Simulation summary

Calculations on rhombohedral Fe6 Ga1 Ir1 [#166] with DFT-HSE06 yield a ΔHf of -0.19 eV per atom.
Calculations on tetragonal Ba1 Cr1 Ni1 O5 Y1 [#99] with DFT-r2SCAN yield a ΔHf of -2.64 eV per atom.